amorphous InGaZnO4 with a low mass density of 5.53 g cm⁻³, H on metal at interstitial H (charge -1) by LAK on r2SCAN geometries (remark: such values missed their lab check, which had only other elements; a learned potential made the glass; some sites include a lasting rearrangement of the glass; most sites probably have a lower form) -> size of the quadrupole coupling C_Q of ²H (mean over the 6 sites where it's bonded to 2 In) 0.044 MHz, size of the quadrupole coupling C_Q of ²H (mean over the 6 sites where it's bonded to 1 In and 1 Zn) 0.056 MHz, size of the quadrupole coupling C_Q of ²H (mean over the 5 sites where it's bonded to 2 Zn) 0.060 MHz
oxygen vacancy near the a-SiO2/a-InGaZnO4 interface (model 2), site with 1 Ga, 1 In and 2 Zn neighbors in amorphous InGaZnO4, 5.2 Å away from interface 1 by r2SCAN (remark: one site in one model; a metastable level in HSE06; the glass itself may hold the carrier; not converged with the cell's size; the same calculation in HSE06 missed its lab check) -> defect level (+1/0) above E_V of a-InGaZnO4 1.16 eV
Mo(100) slab with a single Pt-for-Mo substitution at 4.6 Å depth by rev-vdW-DF2 -> z(Pt) − z(top atoms of clean surface) -4.62 Å, off-center displacement of Pt 0.02 Å, closest platinum–molybdenum contact distance 2.77 Å, Bader charge on Pt -1.22 e, maximum host-atom displacement 0.08 Å
bare Ru(0001), reaction C3H7ClSi* → C3H7* + ClSi* at a full inhibitor layer of trichloro(propyl)silane (bound by Si(nPr)Cl3 → SiC3H7Cl* + 2 Cl*; 1.3 per nm²), 1.57 nm² cell by rev-vdW-DF2//r2SCAN+rVV10 (remark: r2SCAN+rVV10 missed its lab check on layers' densities and losses; the products may lie far above their lowest places) -> E_rxn, adsorbed final state 0.27 eV
amorphous HfO2 with 6.7 OH per nm², reaction O-H* + Hf(MeCp)2Me2 → O-Hf(MeCp)2Me* + CH4 (Hf(MeCp)2Me2 = dimethylbis(methylcyclopentadienyl)hafnium) at a full inhibitor layer of aniline (bound by aniline + OH* → C6H6N* + H2O; 4.2 per nm²), less one molecule per cell,, 1.19 nm² cell by HSE06-D3(BJ)//r2SCAN+rVV10 (remark: not checked against measurements; a surface atom is drawn up, over an unknown barrier; an unconfirmed saddle; one patch of a glass that a learned potential made) -> apparent activation energy relative to the separated reactants 1.35 eV, E_TS − E_IS, with the adsorbed state as initial state (IS) 2.25 eV, change in transition-state energy due to the inhibitor (inhibited − uninhibited, most favorable site on each) 1.97 eV
gas-phase protolysis MoOCl4 + (CH3)2NNH2 → MoO(CH3N(CH3)NH)Cl3 + HCl by ωB97X-D3(BJ) -> Mo–Cl bond distance (reacting bond, first reactant) 2.27 Å, Mayer's bond order for the reacting molybdenum-chlorine bond in the first-listed reactant 1.09, Hirshfeld charge q_Mo in reactant 1 0.82 e, H–N interatomic distance for the bond undergoing reaction in the second reactant 1.01 Å, BO_Mayer(H–N) of the reacting bond in reactant 2 0.99
B diffusing along the Σ11 (113)[1-10] STGB of fcc Rh by r2SCAN (remark: this method missed its lab check) -> sum of migration energy along [1-10] and any defect formation energy 1.92 eV, sum of migration energy along [33-2] and any defect formation energy 2.26 eV, minimum activation energy over directions, referenced to bulk diffusion -0.24 eV, Q_gb − Q_v + E_seg (minimum over directions, E_seg < 0 for segregation) -1.08 eV
fluorine–lead neutral-atom pair in isolation, lowest state found, a positive value means Pb is the positive end of the dipole by scalar-relativistic r2SCAN -> μ(R = 0.25 Å) -0.69 D, μ(R = 0.3 Å) -0.08 D, μ(R = 0.35 Å) 0.24 D, μ(R = 0.4 Å) -0.06 D, μ(R = 0.45 Å) 0.65 D, μ(R = 0.5 Å) 1.62 D
amorphous Ga-Zn-O with Ga:Zn = 1:1, metal with a share of the trapped electrons at an O vacancy (charge 0) by HSE06 ΔSCF on r2SCAN geometries (remark: not checked against measurements; a learned potential made the glass) -> ΔE_B(Ga 2p) relative to the Ga average in the defect-free film (mean of 10 sites where the atom is Ga) -0.46 eV, lower end of the range of Ga 2p binding-energy shifts ΔE_b at 10 Ga sites (zero at the Ga mean of the film without defects) -0.70 eV, ΔBE(Ga 2p) relative to the Ga mean in the defect-free film (max of 10 Ga sites) -0.10 eV, site-to-site variation (1σ) in the Ga 2p core-level shift across the 10 sites where the atom in question is Ga 0.18 eV, ΔE_B(Zn 2p) relative to the Zn average in the defect-free film (mean of 5 sites where the atom is Zn) 0.06 eV, lower end of the range of Zn 2p binding-energy shifts ΔE_b at 5 Zn sites (zero at the Zn mean of the film without defects) -0.26 eV
amorphous TiO2 with 4.1 OH/nm², reaction C4H10O3P* + H2 → BuPO3H2 + H* at a full inhibitor layer of butylphosphonic acid (bound by BuPO3H2 + OH* → PC4H10O3* + H2O; 3.4 per nm²), cell footprint 1.46 nm² by optB88-vdW//r2SCAN+rVV10 (remark: r2SCAN+rVV10 missed its lab check on layers' densities and losses; one patch of a glass that a learned potential made) -> final-state energy with products adsorbed, relative to reactants at infinite separation 1.83 eV, reaction energy between isolated reactants and isolated products 3.52 eV, ΔE_des (gaseous product) 1.69 eV
amorphous In-Zn-O with In:Zn = 1:3, Zn atom (bonded to 4 O; 3.63 Å from the defect) at interstitial H (charge -1; as a hydroxyl; nearest metals Zn at 2.3 Å, Zn at 2.4 Å, Zn at 2.5 Å, Zn at 2.7 Å and Zn at 2.9 Å) by r2SCAN (remark: such values missed their lab check; a learned potential made the glass; it may ionize in a larger cell; metals trap two of the electrons, and in HSE06 such forms are almost never as stable as charge +1; includes a lasting rearrangement of the glass) -> ⁶⁷Zn quadrupolar coupling constant C_Q -17.5 MHz, quadrupole asymmetry parameter η 0.56
gaseous TaCl5(C2H4), name: pentachloro(ethylene)tantalum by binary-encounter-Bethe (BEB) theory on Hartree-Fock orbitals with an ωB97M-V threshold (remark: not checked against measurements; Hartree-Fock's electronic state may differ from DFT's) -> Maxwellian-averaged ionization rate coefficient at an electron temperature of 2 eV 3e-16 m³/s, Maxwellian-averaged ionization rate coefficient at an electron temperature of 3 eV 3.3e-15 m³/s, Maxwellian-averaged ionization rate coefficient at an electron temperature of 5 eV 2.6e-14 m³/s, Maxwellian-averaged ionization rate coefficient at an electron temperature of 10 eV 1.5e-13 m³/s
Ta [Im-3m], ruthenium diffusion via vacancies, substitutional on the Ta site, paired with V_Ta by RPBE on r2SCAN geometries (remark: not checked against measurements) -> migration barrier in all three dimensions 1.77 eV, energy of the highest solute–vacancy exchange transition state above the lowest-energy solute–vacancy pair 1.77 eV, solute–vacancy binding energy (positive = attractive) 0.26 eV
H_i in a-In-Ga-Zn-O (In:Ga:Zn = 2:2:1), averaged over sites by r2SCAN (remark: a learned potential made the glass; not checked against measurements; leaves out levels buried in the valence band, so may be too shallow; some of its traps are shallow in r2SCAN, and may ionise in a larger cell) -> filled Kohn-Sham defect level relative to the conduction band minimum (charge -1, as a hydroxyl beside two trapped electrons) -0.39 eV
SiO dissociation step on Co/Si-terminated CoSi(100) (SiO(a) → O(a) + Si(a)) by harmonic transition-state theory on RPBE//rev-vdW-DF2 -> 200 °C forward rate constant, log10(k/s⁻¹) 7.7, 300 °C forward rate constant, log10(k/s⁻¹) 8.6, 400 °C forward rate constant, log10(k/s⁻¹) 9.3, base-10 logarithm of the per-site reverse rate constant in s⁻¹ at 300 °C and unit coverages 13.0, log10 γ at 300 °C, γ = reaction probability per gas-surface collision 0.0
wurtzite Al0.67Sc0.33N with Gd on 16.7% of the cation sites, stress-free, one quasi-random Al24Sc16Gd8N48 cell, uniform polarization reversal through the layered hexagonal structure by PBEsol (remark: the same calculation in r2SCAN+rVV10 missed its lab check; real films switch at far lower fields) -> intrinsic coercive field for forward switching, from the steepest slope of the energy path 9.7 MV/cm, backward-switching intrinsic E_c, from the steepest gradient of the energy–polarization path 10.3 MV/cm
amorphous SiO2 with 4.1 OH/nm², reaction O-[C4H12NSi]* + HfCpCl3 → O-Hf(C5H5)Cl2* + [C4H12NSi]Cl (HfCpCl3 = trichloro(cyclopentadienyl)hafnium) at a full inhibitor layer of bis(dimethylamino)dimethylsilane (bound by SiMe2(NMe2)2 + H* → SiC4H12N* + C2H7N; 2.1 per nm²), less one molecule per cell,, A = 1.45 nm², P = 10 Pa by transition-state theory on r2SCAN+rVV10 (remark: not checked against measurements; one patch of a glass that a learned potential made; the reference layer relaxed to a lower form; the slab has a lower form; with estimated vibrations) -> log10 of the site-normalized net reaction rate in s⁻¹ at 150 °C, with competing channels neglected -14.7, log10 of the site-normalized net reaction rate in s⁻¹ at 250 °C, with competing channels neglected -12.1, log10 of the site-normalized net reaction rate in s⁻¹ at 350 °C, with competing channels neglected -10.4
gas-phase DEA reaction SiHClI + e⁻ → SiHCl⁻ + I by CCSD(T)//ωB97X-D3(BJ) (remark: not checked against measurements) -> thermodynamic threshold energy at 0 K 0.68 eV
regular silicon-silicon bond close to the Si(001)/nitrided SiO2 interface, 1.2 Å into the Si from interface 1, total charge 0, reaction: Si-Si + H2 → Si-H + H-Si by RPBE (remark: one path at one site in one model; not checked against measurements) -> activation barrier in the forward direction 2.14 eV, back-reaction barrier, E_b,rev 1.04 eV, energy of the final state relative to the initial state 1.11 eV
the gas-phase reaction AlMe2 → AlMe + Me by CCSD(T)//PBE0-D3(BJ) (remark: not checked against measurements) -> bond dissociation enthalpy at 298 K 177.5 kJ/mol
amorphous oxide with a metal composition of In:Ga:Zn = 2:1:2, O vacancy (charge +1; the missing O was bonded to 2 In, 1 Ga and 1 Zn; nearest metals Ga at 1.8 Å, Zn at 1.9 Å, In at 2.7 Å, In at 2.7 Å and Zn at 3.3 Å) by LAK on r2SCAN geometries (remark: not checked against measurements; a learned potential made the glass; this form is never the stable one in HSE06) -> In, Ga and H hyperfine-induced ESR width (SD of the full spectrum about its centre) 37.8 mT, rms width of the whole ESR spectrum from In, Ga and H hyperfine coupling with the dominant nucleus omitted 8.6 mT, effective fraction of the ~160-atom cell over which the spin is delocalised (participation ratio) 0.058
Ag [Fm-3m], under (110)[1-10] shear, all other stress components relaxed by PBEsol (remark: the same calculation in r2SCAN missed its lab check) -> τ_ideal (true shear stress, first peak) 1.66 GPa
gas-phase reaction Al(iPr-amd)(CH3)2 → Al(iPr-amd)(CH3) + CH3, iPr-amd: N,N'-diisopropylacetamidinate by rev-vdW-DF2//PBE0-D3(BJ) (remark: not checked against measurements) -> Δ_rH(298 K) 339.3 kJ/mol
Rh3Pb2S2 [R-3m], r2SCAN structure by r2SCAN -> resistivity–mean free path product for transport along a, constant-λ approximation 21.3 ×10⁻¹⁶ Ω m², ρ₀λ product along c (constant mean free path approximation) 24.7 ×10⁻¹⁶ Ω m², resistivity scaling figure of merit ρλ (constant-λ approximation, from orientation-averaged σ) 22.3 ×10⁻¹⁶ Ω m²
one Br atom on ML h-BN (freestanding, no defects), at the point of landing by r2SCAN+rVV10 (remark: within the noise) -> highest harmonic normal-mode frequency of the guest with all host atoms fixed 90 cm-1, harmonic vib. freq. of the guest (2nd highest, frozen host) 35 cm-1, guest harmonic frequency ω (mode 3 in descending order, sheet held stationary) 30 cm-1
O adatom on amorphous Al2O3 with 7.2 OH/nm², coverage 0.90 per nm², reacted: O2H (with OH from the surface, on Al) by HSE06-D3//r2SCAN+rVV10 (remark: not checked against measurements; one small patch, and a learned potential made the glass; the surface is metastable, as it has a lower form; other products may be lower) -> reactive chemisorption energy, gas-phase reference (negative = exothermic) -1.76 eV
δ-TiN, tin–vacancy defect pair (SnTi–VTi), at the global minimum of its migration energy profile by RPBE (remark: a rival form or path lies close; not checked against measurements) -> lowest eigenvalue of the elastic dipole tensor (positive for lattice expansion) 5.8 eV, intermediate eigenvalue of the elastic dipole tensor (positive for lattice expansion) 6.8 eV, highest principal component of the elastic dipole tensor, P_max (positive for expansion of the host) 7.6 eV
fifth intermediate in the aqueous cleavage of the Si-N bond of Si(NHSiH3)3-NH2 (a cluster model of silicon nitride) by water (helped by H3PO4), 3 further explicit waters, etchant at 1 mol/L, associative path; at this point: adduct by ωB97M-V/SMD//B3LYP-D4 -> Wiberg bond index (WBI) for the Si-N bond to the departing group 0.42, IAO charge on the central Si atom 1.73 e, leaving-nitrogen IAO charge -0.76 e, Wiberg bond order of the new Si–O bond 0.72
gaseous NbCl4(PH3), name: tetrachloro(phosphine)niobium by ωB97M-V//ωB97X-D3(BJ) (remark: not checked against measurements) -> IE_ad 7.60 eV
free pair of neutral krypton atoms, lowest electronic state found, unrestricted calculation by scalar-relativistic r2SCAN -> ⟨S²⟩ at 3.5 Å 0.00, ⟨S²⟩ at 3.75 Å 0.00
c-BAs, arsenic on the boron site (AsB), charge 0, atom: As with 3 B at 2.05 Å and 1 As at 2.40 Å, bonded to the defect's own As by r2SCAN ΔSCF (remark: such values missed their lab check) -> As 3d BE shift due to initial-state effects, relative to the perfect lattice 0.40 eV
isolated Ag atom on suspended defect-free single-layer h-BN, strained 6% biaxially in tension, at the highest point of the minimum-energy path through the sheet by r2SCAN+rVV10 -> out-of-plane distance from the center plane of the sheet 0.06 Å, Bader charge of Ag 0.35 e, Hirshfeld spin moment of Ag 0.25 μB, M_tot 1 μB, shortest silver–boron distance 2.00 Å, shortest silver–nitrogen distance 2.04 Å